Simulation summary

crystal  system  method  remark  total electron-impact ionization cross section Q_ion(12 eV) [Å²]  total electron-impact ionization cross section Q_ion(15 eV) [Å²]  total electron-impact ionization cross section Q_ion(20 eV) [Å²]  total electron-impact ionization cross section Q_ion(30 eV) [Å²]  total electron-impact ionization cross section Q_ion(50 eV) [Å²]  total electron-impact ionization cross section Q_ion(70 eV) [Å²]
gaseous SeH(CF3)  name: hydrido(trifluoromethyl)selenium  binary-encounter-Bethe (BEB) theory on Hartree-Fock orbitals with an ωB97M-V threshold  not checked against measurements  0.316  0.894  2.08  4.44  6.86  7.71